Computed values

HISS + one-dimensional multiphonon theory with HSE06 coupling predicts that Au replacing Zr (Au$_\text{Zr}$) in monoclinic ZrO$_{2}$ [P2$_{1}$/c, monoclinic] (overall spin moment 1 μB when the defect charge is 0, 0 μB when it is -1) (remark: one charge is never the lowest (negative U); the host also self-traps holes; from an extrapolated curve; other routes probably dominate; such values missed their lab check badly, and real capture can be far faster) has a direct multiphonon hole capture cross-section at room temperature, charge state -1 of 6e-15 cm².

r2SCAN + one-dimensional multiphonon theory with HSE06 coupling predicts that the S–O complex (S$_\text{Si}$–O$_\text{i}$) in Si (overall spin moment 0 μB when the defect charge is +2, 1 μB when it is +1) (remark: such values missed their lab check badly, and real capture can be far faster) has a direct multiphonon hole capture cross-section at room temperature, charge state +1 of 3e-16 cm².

HISS + one-dimensional multiphonon theory with HSE06 coupling predicts that O at an interstitial site (O$_\text{i}$) in AlN (total magnetic moment 1 μB for q = -1 and 0 μB for q = -2, metastable configuration at q = -2) (remark: one charge is never the lowest (negative U); one vibration describes it poorly; other routes probably dominate; such values missed their lab check badly, and real capture can be far faster) has a direct multiphonon hole capture cross-section at room temperature, charge state -2 of 9.3e-22 cm².

HSE06 + one-dimensional multiphonon theory gives N on C's site next to interstitial N in 4H-SiC [P63mc] (on the quasi-cubic site of C, net spin 0 μB at charge +2 and 1 μB at charge +1) (remark: the pair isn't bound at some charges; such values missed their lab check badly, and real capture can be far faster) a direct multiphonon hole capture cross-section at room temperature, charge state +1 of 6.8e-18 cm², a direct multiphonon hole capture cross-section at 150 K, charge state +1 of 1.2e-18 cm², a direct multiphonon hole capture cross-section at 450 K, charge state +1 of 1.4e-17 cm², a hole capture coefficient C$_{p}$ at room temperature by direct multiphonon capture, initial charge state +1 of 6.2e-11 cm³/s and an E$_{a}$(σ$_{p}$) near 300 K, q = +1 before capture of 0.05 eV.

HSE06 + one-dimensional multiphonon theory gives Bi replacing Ti (Bi$_\text{Ti}$) in anatase (TiO$_{2}$) (overall spin moment 0 μB when the defect charge is +1, 1 μB when it is 0) (remark: one charge is never the lowest (negative U); other routes probably dominate; such values missed their lab check badly, and real capture can be far faster) an electron trapping cross-section at room temperature, direct multiphonon mechanism, trap charge +1 before capture of 9.8e-20 cm², an electron trapping cross-section at 150 K, direct multiphonon mechanism, trap charge +1 before capture of 1.9e-19 cm², an electron trapping cross-section at 450 K, direct multiphonon mechanism, trap charge +1 before capture of 6.5e-20 cm², an electron capture coefficient C$_{n}$ at room temperature by direct multiphonon capture, initial charge state +1 of 1.2e-12 cm³/s and an apparent activation energy for thermally activated electron capture, from σ$_{n}$(T) near 300 K, capture at charge +1 of -0.03 eV.

HISS + one-dimensional multiphonon theory with HSE06 coupling gives the Sc–vacancy complex (Sc$_\text{Hf}$–Vac$_\text{O}$) in HfZrO$_{4}$ [Pc, monoclinic] (2Hf+1Zr-coordinated O site (mean 2.11 Å), net spin polarization 0 μB in the +1 charge state and 1 μB in the 0 charge state) (remark: near or past the s-wave limit, so it only shows fast capture; such values missed their lab check badly, and real capture can be far faster) an electron trapping cross-section at room temperature, direct multiphonon mechanism, trap charge +1 before capture of 2.5e-14 cm².

r2SCAN + one-dimensional multiphonon theory with HSE06 coupling gives the C–vacancy complex (C$_\text{O}$–Vac$_\text{O}$) in monoclinic HfO$_{2}$ (O sites: CN = 4 to Hf, d$_{avg}$ = 2.20 Å, and CN = 3 to Hf, d$_{avg}$ = 2.08 Å, M = 1 μB (q = +3), 0 μB (q = +2), metastable at q = +3) (remark: it has rearranged away from the named sites; one charge is never the lowest (negative U); the host also self-traps holes; the repulsion is overstated; such values missed their lab check badly, and real capture can be far faster) a direct multiphonon hole capture cross-section at room temperature, charge state +2 of 1.6e-20 cm².

HISS + one-dimensional multiphonon theory with HSE06 coupling gives the Li–vacancy complex (Li$_\text{Ga}$–Vac$_\text{O}$) in beta-Ga$_{2}$O$_{3}$ [C2/m, monoclinic] (Ga site with 4 O neighbours at a mean 1.84 Å and O site with 3 Ga neighbours at a mean 1.91 Å, magnetic moment 1 μ_B at q = +1 and 0 μ_B at q = 0) (remark: other routes probably dominate; such values missed their lab check badly, and real capture can be far faster) an electron trapping cross-section at room temperature, direct multiphonon mechanism, trap charge +1 before capture of 5.5e-24 cm².

DD-r2SCAN + one-dimensional multiphonon theory with HSE06 coupling gives the Mg–vacancy complex (Mg$_\text{Si}$–Vac$_\text{O}$) in alpha-quartz SiO$_{2}$ (total magnetic moment 0 μB for q = +2 and 1 μB for q = +1, metastable configuration at q = +1) (remark: it has rearranged away from the named sites; a lower electronic state was found; an unsure charge correction; one vibration describes it poorly; from an extrapolated curve; other routes probably dominate; such values missed their lab check badly, and real capture can be far faster) an electron trapping cross-section at room temperature, direct multiphonon mechanism, trap charge +2 before capture of 2.8e-16 cm².

HISS + one-dimensional multiphonon theory with HSE06 coupling gives H at an interstitial site (H$_\text{i}$) in ZnSe (overall spin moment 1 μB when the defect charge is 0, 0 μB when it is -1) (remark: one charge is never the lowest (negative U); one vibration describes it poorly; from an extrapolated curve; other routes probably dominate; such values missed their lab check badly, and real capture can be far faster) a direct multiphonon hole capture cross-section at room temperature, charge state -1 of 1.1e-15 cm².

HSE06 + one-dimensional multiphonon theory predicts that the N–vacancy complex (N$_\text{O}$–Vac$_\text{O}$) in bixbyite In$_{2}$O$_{3}$ [Ia$\bar{3}$, cubic] (total magnetic moment 1 μB for q = +2 and 0 μB for q = +1, metastable configuration at q = +2) (remark: one charge is never the lowest (negative U); other routes probably dominate; such values missed their lab check badly, and real capture can be far faster) has an electron trapping cross-section at room temperature, direct multiphonon mechanism, trap charge +2 before capture of 4e-16 cm², an electron trapping cross-section at 150 K, direct multiphonon mechanism, trap charge +2 before capture of 3e-16 cm², an electron trapping cross-section at 450 K, direct multiphonon mechanism, trap charge +2 before capture of 4.8e-16 cm², an electron capture coefficient C$_{n}$ at room temperature by direct multiphonon capture, initial charge state +2 of 1e-08 cm³/s and an apparent activation energy for thermally activated electron capture, from σ$_{n}$(T) near 300 K, capture at charge +2 of 0.01 eV.

HISS + one-dimensional multiphonon theory with HSE06 coupling predicts that P on N's site next to interstitial F in wurtzite GaN [P63mc] (net spin 1 μB at charge +2 and 0 μB at charge +1, in a metastable form at charge +1) (remark: it has rearranged away from the named sites; one charge is never the lowest (negative U); depends on where the coupling is taken; such values missed their lab check badly, and real capture can be far faster) has a direct multiphonon hole capture cross-section at room temperature, charge state +1 of 1.3e-22 cm².

DD-r2SCAN + one-dimensional multiphonon theory with HSE06 coupling predicts that the Mg–vacancy complex (Mg$_\text{Zn}$–Vac$_\text{Zn}$) in InGaZnO$_{4}$ [P2/m, monoclinic] (ordered cations, spin moment of 1 μB in the -1 charge state and 0 μB in the -2 charge state) (remark: one charge is never the lowest (negative U); the carrier changes its orbital on the way; such values missed their lab check badly, and real capture can be far faster) has an electron trapping cross-section at room temperature, direct multiphonon mechanism, trap charge -1 before capture of 2.5e-19 cm².

r2SCAN + one-dimensional multiphonon theory with HSE06 coupling predicts that an Al vacancy defect (Vac$_\text{Al}$) in θ-Al$_{2}$O$_{3}$ [C2/m, monoclinic] (Al site, CN = 4 (O), d$_{avg}$ = 1.77 Å, M = 2 μB (q = -1), 1 μB (q = -2), metastable at q = -2) (remark: other routes probably dominate; such values missed their lab check badly, and real capture can be far faster) has a direct multiphonon hole capture cross-section at room temperature, charge state -2 of 2.7e-15 cm².

HISS + one-dimensional multiphonon theory with HSE06 coupling gives Ni replacing Ga (Ni$_\text{Ga}$) in GaP (overall spin moment 3 μB when the defect charge is 0, 2 μB when it is -1) (remark: the carrier changes its orbital on the way; a real capture probably passes through an excited state; from an extrapolated curve; such values missed their lab check badly, and real capture can be far faster) a direct multiphonon hole capture cross-section at room temperature, charge state -1 of 5.3e-14 cm².

DD-r2SCAN + one-dimensional multiphonon theory with HSE06 coupling gives C on O's site in wurtzite ZnO [P63mc] (net spin 3 μB at charge +1 and 2 μB at charge 0) (remark: one charge is never the lowest (negative U); such values missed their lab check badly, and real capture can be far faster) a direct multiphonon hole capture cross-section at room temperature, charge state 0 of 2.2e-18 cm².

r2SCAN + one-dimensional multiphonon theory with HSE06 coupling gives N on C's site next to a vacancy of C in C [Fd-3m] (net spin 0 μB at charge +1 and 1 μB at charge 0) (remark: may be a broken-symmetry spin state; other routes probably dominate; such values missed their lab check badly, and real capture can be far faster) a direct multiphonon hole capture cross-section at room temperature, charge state 0 of 1.7e-17 cm².